Simulation summary

AM05 gives La2PdO4 (I4/mmm) (on the lattice of La2CuO4) a theoretical energy band gap of 0.00 eV. GGA-PBEsol gives TaNb2N3 (R32) (-3% biaxial strain in the (0001) plane) an average volume per atom of 10.1 Å3/atom. rev-vdW-DF2 gives NWZr (Cm, #8) an electronic DOS in a window of about ±0.2 eV centered on the Fermi energy of 0.343 states/eV per atom. GGA-PBEsol gives Hf2O8TiZr (C222, #21) ((001) plane strained biaxially by +1.2%) (remark: doubtful) a m_h* (harmonic average over directions) of 2.257 m_0. HSE06@PBE predicts that a nanosheet of SSeW (uniaxial strain of +4% parallel to the shortest primitive vector) has a conduction band minimum below the vacuum level of 3.68 eV. GGA-PBE predicts that BeGa2O4 (P21/m, #11) (+3.6% (001) biaxial strain, out-of-plane dimension fixed) has an elastic strain energy of 28.03 meV atom⁻¹ and a half-trace of the in-plane stress tensor (compression negative) of 10.00 GPa. GGA-PBEsol gives Ca2H3O6P (P-62m, #189) ([0001] axis strained uniaxially by +1.2%) an elastic strain energy of 0.328 meV atom⁻¹ and a uniaxial stress σ (positive in tension) of 1.208 GPa. GGA-PBEsol gives a nanosheet of OPb (lattice fixed to that of SnO) an ionization potential of 5.02 eV. MACE-MPA-0+D3(BJ) (machine-learned potential) gives CaO2Zn (P-4m2, #115) an average volume per atom of 13.0 Å3/atom. vdW-DF-C09 predicts that AgLuNb4O12 (P-1, #2) has an electron effective mass m* of 1.80 m_0. AM05 predicts that NiIn2 (Fm-3m) has an average volume per atom of 19.2 Å3/atom. Stillinger-Weber (force field) gives ZnSe (P4/nmm) (remark: doubtful: it includes the strain energy of another functional's geometry) an energy difference ΔE with respect to the zincblende phase of 1125 meV atom⁻¹. GGA-PBEsol gives TiTaSi4 (Amm2) (-0.5% uniaxial strain along [010]) a longest Ta–neighbour distance in the first coordination sphere of 2.918 Å and a mean transverse strain ε_trans of 0.166 %. r2SCAN+rVV10 predicts that Al4Ga2N3Sb3 (P3m1, #156) (pressure: 1 GPa) has an electronic DOS in a window of about ±0.4 eV centered on the Fermi energy of 0.263 states/eV per atom. GLLB-SC predicts that a sheet of GaSbSeTe2 has a theoretical E_g^dir of 1.260 eV. GGA-PBE gives O2PbSTi (P4/mmm, #123) (lattice fixed to that of PbHfO2S) a theoretical energy band gap of 0.62 eV. PET-OMat-S (machine-learned potential) gives CuK5Se3 (P-62m, #189) ((0001) plane strained biaxially by +1.5%) an elastic strain energy of 2.286 meV atom⁻¹ and a half-trace of the in-plane stress tensor (compression negative) of 0.644 GPa. r2SCAN meta-GGA gives Ca4MoNiO8 (Cmmm, #65) a net magnetic moment μ of 0.00 Bohr magnetons per atom. SevenNet-l3i5 (machine-learned potential) gives InNiSb2 (P-4m2) a heat of formation of 0.10 eV/atom. HSE06@PBE gives wurtzite BAs (P63mc) (+2.4% biaxial strain in the (0001) plane, other dimensions held) a theoretical E_g^dir of 2.411 eV. Measurements on unstrained BAs (F-43m) find a smallest direct gap of 4.12 eV (298 K, ellipsometry). optB88-vdW predicts that Ge2Sr (I4/mmm, #139) has a heat of formation of -0.35 eV/atom. PET-OMat-S (machine-learned potential) gives Ga3P2Sb (I-4m2) a Hill-averaged shear modulus G_H of 37.57 GPa, a Young's modulus E in the Hill approximation of 93.65 GPa, a single-crystal elastic constant C11 of 118.9 GPa, a single-crystal elastic constant C12 of 22.58 GPa, a single-crystal elastic constant C13 of 44.06 GPa and a single-crystal elastic constant C33 of 94.89 GPa. PET-OMat-S+D3(BJ) (machine-learned potential) gives Al2AsSb (R3m, #160) ((0001) plane strained biaxially by -0.5%) an elastic strain energy of 0.502 meV atom⁻¹ and a half-trace of the in-plane stress tensor (compression negative) of -0.629 GPa. revPBE gives AgIn (P-3m1, #164) (remark: doubtful: the k-mesh, or the interpolation on it, may be too coarse) an electronic DOS in a window of about ±0.2 eV centered on the Fermi energy of 0.291 states/eV per atom and a mean carrier speed at the Fermi energy of 10.03 10⁵ m/s. PBE+U predicts that Cr2O9Sr3W (P63/mmc, #194) has a heat of formation of -2.79 eV/atom. r2SCAN meta-GGA gives rhombohedral perovskite AlBiO3 a heat of formation of -2.32 eV/atom. revTPSS predicts that BiGe2SbSe5 (R3m, #160) ((0001) plane strained biaxially by +1%) (remark: doubtful: the gap is so narrow that the bands may be crossed or inverted) has a theoretical E_g^dir of 0.201 eV. GGA-PBEsol predicts that CGeSi2 (Pmn21, #31) (applied [001]–[010] shear of +2.4%) has an average nearest-neighbor distance of 2.015 Å, a shortest center-to-vertex distance in the Si coordination polyhedron of 1.903 Å and a longest Si–neighbour distance in the first coordination sphere of 1.982 Å. SevenNet-l3i5 (machine-learned potential) gives LaO8Ta2Y (P2, #3) a K_0 of 123 GPa. GGA-PBEsol gives GdIn (Pm-3m, #221) a K_0 of 59 GPa. EAM (force field) gives hcp Fe (P63/mmc) a Hill-averaged shear modulus G_H of 43.84 GPa, a Young's modulus E in the Hill approximation of 118.2 GPa and an energy relative to bcc of 59.23 meV atom⁻¹. Experiment gives Fe (Im-3m) a shear modulus of 81.6 GPa (293 K, soft) and a Young's modulus of 210 GPa (99% Fe). r2SCAN meta-GGA gives AlLa2O6Ru (I4/m, #87) an electronic DOS in a window of about ±0.2 eV centered on the Fermi energy of 0.369 states/eV per atom, a spin polarization near E_F of -99.82 % and a maximum local spin moment of 0.584 Bohr magnetons.